Computed values

We ran HISS on Al substituting for Ga, with F added, near the a-HfO<sub>2</sub>/a-InGaZnO<sub>4</sub> interface (2.9 Å into the amorphous InGaZnO4 from interface 1) (remark: one site in one model; its depth differs with its charge; not checked against measurements) and found that its F binding energy with E<sub>F</sub> at the conduction band edge of a-InGaZnO<sub>4</sub> (free-atom reference, positive = bound) is 4.23 eV.
When an isolated slab with 6 metal-atom layers built from bulk P42/nmc ZrO<sub>2</sub> in the (101) orientation (indexed on a 3.6 × 3.6 × 5.2 Å cell, bare, doped with 2 Sc for Zr and 1 O vacancy per 45 Å² cell, dopants in the second cation layer) is calculated with r2SCAN+rVV10 (remark: not checked against measurements; the doped film is only metastable; the k-mesh can miss a band edge), the E<sub>vac</sub> − E<sub>VBM</sub> at the surface closest to the dopants is 6.22 eV, the energy from the valence band maximum to the vacuum level at the far face is 7.14 eV, the electron affinity (EA) at the face closest to the dopants is 1.96 eV, the surface electron affinity on the side of the slab furthest from the dopant atoms is 2.88 eV and the theoretical E<sub>g</sub> (counting any surface states) is 4.26 eV.
When CF<sub>3</sub>CHO* → CF<sub>3</sub>CO* + H* on Ir(111) precovered with 3.9 N/nm² (1.03 nm² cell) is calculated with rev-vdW-DF2 (remark: this method missed its lab check on clean surfaces' barriers), the E<sub>TS</sub> − E<sub>IS</sub>, with the adsorbed reactant as initial state is 0.15 eV and the reverse activation energy relative to the separately adsorbed products is 0.63 eV.
We ran ωB97X-D3(BJ) on the ligand redistribution WH<sub>3</sub>(O)Cl(g) + SiH<sub>4</sub>(g) → WH<sub>4</sub>(O)(g) + SiH<sub>3</sub>Cl(g) and found that its length of the newly formed W–H bond in the first product is 1.78 Å, its BO_Mayer(W–H) of the new bond in product 1 is 0.95, its Hirshfeld charge of W in the first product is 0.59 e, its interatomic distance R(Si-Cl) of the newly created bond in the second product is 2.05 Å, its Si–Cl Mayer bond order in the second product (new bond) is 1.13 and its Hirshfeld charge at the Si center of the second product is 0.34 e.
When a Zn atom (bonded to 3 O; to 4 O without the defect; 3.00 Å from the defect) at an O vacancy holding two H (charge +2; as one H on metal and a hydroxyl; the missing O was bonded to 1 In and 3 Zn; nearest metals In at 1.9 Å, Zn at 2.2 Å, Zn at 2.2 Å, Zn at 2.3 Å and In at 3.3 Å) in amorphous In-Zn oxide (In:Zn = 1:3) is calculated with LAK on r2SCAN geometries (remark: such values missed their lab check; a learned potential made the glass), the ⁶⁷Zn quadrupole coupling constant (C_Q) is 42.8 MHz.
We ran LAK ΔSCF on r2SCAN geometries on a hydroxyl's O at interstitial H (charge -1; with two electrons trapped on metals) in amorphous phase of In-Ga-Zn-O with 3:2:1 cation stoichiometry (remark: a learned potential made the glass; without the cell's charged background, about 0.2 eV higher per unit of positive charge; most sites may ionize in a larger cell; some sites aren't minima in HSE06; some sites include a lasting rearrangement of the glass; most sites are probably less stable than at charge +1) and found that its chemical shift of the O 1s binding energy with respect to its average in the defect-free film, averaged over the 6 O atoms bound to 1 In and 1 Ga is 1.53 eV and its mean O 1s core-level binding-energy shift over the 3 sites bonded to 1 In, 1 Ga and 1 Zn (relative to the O mean in the defect-free film) is 0.80 eV.
We ran DFT-HSE06 on the O-site F dopant in amorphous InGaZnO (In/Ga/Zn = 1/2/1) (remark: a learned potential made the glass; not checked against measurements; the sites that gave a value needn't be typical) and found that its standard deviation over sites of the Fermi level, counted upwards from the conduction band minimum, at which the ion takes two electrons and parts into a neutral O vacancy and a distant ion (charge +1) is 0.24 eV.
When a Zn atom (neighbours O at 1.83, 1.88 and 1.94 Å; nearest metal Zn at 2.87 Å) in amorphous Ga-Zn-O with Ga:Zn = 1:2 (defect-free, quenched sample 4) is calculated with HSE06 ΔSCF on r2SCAN geometries (remark: not checked against measurements; a learned potential made the glass), the ΔBE(Zn 2p) relative to the Zn mean in the defect-free film is 0.36 eV.